1. Zr2AgSi (space group #123): HSE06 c44 56.12 GPa
2. BaIr2Cu (space group #160): MACE-MPA-0 (machine-learned potential) c44 8.78 GPa, Poisson's ratio (Voigt–Reuss–Hill average) 0.339
3. Sr3STe2 (space group I4/mmm): PET-OMat-S (machine-learned potential) c44 16.95 GPa, Poisson's ratio (Voigt–Reuss–Hill average) 0.236, polycrystalline longitudinal elastic wave velocity v_l 3.872 km s⁻¹, transverse elastic wave velocity in the polycrystal 2.276 km s⁻¹, Debye temperature derived from elastic moduli 230.2 K
4. CaHf2Ir2 (space group #139): MACE-MPA-0 (machine-learned potential) c44 20.95 GPa, Poisson's ratio (Voigt–Reuss–Hill average) 0.380, polycrystalline longitudinal elastic wave velocity v_l 3.569 km s⁻¹, transverse elastic wave velocity in the polycrystal 1.570 km s⁻¹, Debye temperature derived from elastic moduli 187.7 K
5. Rh2AgIn (space group P4/mmm): PET-OMat-S (machine-learned potential) c44 84.52 GPa, Poisson's ratio (Voigt–Reuss–Hill average) 0.363
6. Mg3Cd3SeTe5 (space group #156): PET-MAD-S 1.6 (machine-learned potential) c44 8.80 GPa, Poisson's ratio (Voigt–Reuss–Hill average) 0.370, polycrystalline longitudinal elastic wave velocity v_l 3.331 km s⁻¹, transverse elastic wave velocity in the polycrystal 1.512 km s⁻¹, Debye temperature derived from elastic moduli 157.8 K
7. Ga2AlBAs4 (space group R3m): PBEsol c44 42.03 GPa, Poisson's ratio (Voigt–Reuss–Hill average) 0.253, H_V (empirical estimate) 7.061 GPa, polycrystalline longitudinal elastic wave velocity v_l 5.395 km s⁻¹, transverse elastic wave velocity in the polycrystal 3.104 km s⁻¹, Debye temperature derived from elastic moduli 375.6 K
8. ordered Ga0.75Al0.25As0.5Sb0.5 (space group #156): PBEsol c44 27.75 GPa, Poisson's ratio (Voigt–Reuss–Hill average) 0.262, H_V (empirical estimate) 5.088 GPa, polycrystalline longitudinal elastic wave velocity v_l 4.520 km s⁻¹, transverse elastic wave velocity in the polycrystal 2.568 km s⁻¹, Debye temperature derived from elastic moduli 288.5 K
9. LaLu2Zn (space group #99): PET-OMat-S (machine-learned potential) c44 31.13 GPa, Poisson's ratio (Voigt–Reuss–Hill average) 0.277, polycrystalline longitudinal elastic wave velocity v_l 3.005 km s⁻¹, transverse elastic wave velocity in the polycrystal 1.669 km s⁻¹, Debye temperature derived from elastic moduli 182.4 K
10. Sr2PtZnN (space group #123): MACE-MPA-0 (machine-learned potential) c44 20.86 GPa, Poisson's ratio (Voigt–Reuss–Hill average) 0.287, polycrystalline longitudinal elastic wave velocity v_l 3.522 km s⁻¹, transverse elastic wave velocity in the polycrystal 1.926 km s⁻¹, Debye temperature derived from elastic moduli 224.3 K
11. TiInSb (space group P4/nmm): PET-OMat-S (machine-learned potential) c44 24.55 GPa, Poisson's ratio (Voigt–Reuss–Hill average) 0.376, polycrystalline longitudinal elastic wave velocity v_l 3.815 km s⁻¹, transverse elastic wave velocity in the polycrystal 1.700 km s⁻¹, Debye temperature derived from elastic moduli 203.3 K
12. InGa5As6 (space group P31m): GFN1-xTB (tight binding) c44 21.38 GPa, Poisson's ratio (Voigt–Reuss–Hill average) 0.299, H_V (empirical estimate) 4.149 GPa, polycrystalline longitudinal elastic wave velocity v_l 4.281 km s⁻¹, transverse elastic wave velocity in the polycrystal 2.292 km s⁻¹, Debye temperature derived from elastic moduli 263.7 K